DFT results

We ran EAM (force field) on Ta<sub>8</sub>Ni<sub>3</sub>Pt (Ibam, No. 72) and found that its aggregate shear-wave velocity V<sub>S</sub> is 1.858 km/s and its Debye characteristic temperature from elastic data is 247.1 K.